Calculated properties

compound & space group & case & theory & result \\
\hline
AgAu2Bi & P4/mmm & - & r2SCAN & volume-normalized absorption cross section of a small nanosphere in water (400–700 nm) 13 μm²/μm³; volume-normalized absorption cross section of a small nanosphere in water (700–1350 nm) 4.1 μm²/μm³ \\
YZnGa$_2$Al intermetallic & #119 & - & r2SCAN & N(E$_F$) 0.41 per eV per atom \\
thallium palladium fluoride Tl$_2$PdF$_4$ & #139 & - & r²SCAN shifted to the HSE06 gap & refractive index at 589 nm (E ⊥ c) 2.14; c-axis refractive index at 589 nm 1.97 \\
Zr3O3N2 & Cmc21 & - & r2SCAN & ⟨q$_{Bader}$⟩(Zr) 2.53 e; ⟨q$_{Bader}$⟩(O) -1.38 e; ⟨q$_{Bader}$⟩(N) -1.72 e \\
cesium rubidium cadmium antimonide Cs$_2$Rb$_2$CdSb$_2$ & #166 & - & r²SCAN+rVV10 & energy offset between the first and second valence bands 0.26 eV \\
C$_{21}$H$_{15}$F$_2$NO & #4 & - & r²SCAN+rVV10 & average Bader volume of C 10.1 Å^3; average Bader volume of H 6.5 Å^3; average Bader volume of O 14.3 Å^3; average Bader volume of N 15.9 Å^3; average Bader volume of F 14.8 Å^3 \\
La2AgSi2 & P4/mbm & - & r2SCAN & 5d-projected electron count per La site in the occupied bands 2.2; barycentre of the filled part of the La 5d band referenced to the Fermi energy -2.04 eV; 4f-projected electron count per La site in the occupied bands 0.2; barycentre of the filled part of the La 4f band referenced to the Fermi energy -1.50 eV; 4d-projected electron count per Ag site in the occupied bands 9.8; barycentre of the filled part of the Ag 4d band referenced to the Fermi energy -4.63 eV \\
Th4CmO10 & I4/mmm & - & HSE06 & calculated electronic band gap 1.23 eV \\
Sc3ZrPt12 & P4/mmm & - & r2SCAN & mean imaginary dielectric constant ε₂ due to interband transitions at wavelengths of 800 to 2500 nm 20 \\
rhombohedral K2NaPu3O12 & R-3m & - & r²SCAN+U & hull distance 104 meV atom⁻¹; density 5.83 g/cm3 \\
lead molybdenum sulfide PbMo$_6$S$_8$ & #148 & - & r2SCAN & average Bader volume of Pb 23.9 Å^3; average Bader volume of Mo 13.3 Å^3; average Bader volume of S 23.1 Å^3 \\
V$_2$Ru$_2$Ga intermetallic & #63 & - & r2SCAN & 3d-projected electron count per V site in the occupied bands 3.8; barycentre of the filled part of the V 3d band referenced to the Fermi energy -2.25 eV; 4d-projected electron count per Ru site in the occupied bands 7.3; barycentre of the filled part of the Ru 4d band referenced to the Fermi energy -3.12 eV; 4s-projected electron count per Ga site in the occupied bands 1.1; barycentre of the filled part of the Ga 4s band referenced to the Fermi energy -7.73 eV \\
Co$_4$PdGa$_5$ intermetallic & #123 & - & r2SCAN & N(E$_F$) 0.34 per eV per atom \\
Hf$_3$Ti$_4$Sn$_2$ intermetallic & #12 & 119Sn Mössbauer resonance & r2SCAN & Sn isomer shift relative to CaSnO$_3$ or SnO$_2$ 1.50 mm/s; ΔE$_Q$(Sn) -0.32 mm/s; principal component of the electric field gradient at the tin site 3.88 ×10²¹ V/m²; η$_Q$(Sn) 0.09 \\
TlH$_3$Cl$_6$ & #160 & - & r²SCAN+rVV10 & hull distance 81 meV atom⁻¹; atomisation energy per atom 2.40 eV/atom; density 2.67 g/cm3; formation energy E$_f$ calculated with spin–orbit coupling (SOC) -0.665 eV/atom \\
vanadium oxide V$_9$O$_{22}$ & #1 & - & r²SCAN+U & ⟨q$_{Bader}$⟩(V) 2.31 e; ⟨q$_{Bader}$⟩(O) -0.95 e \\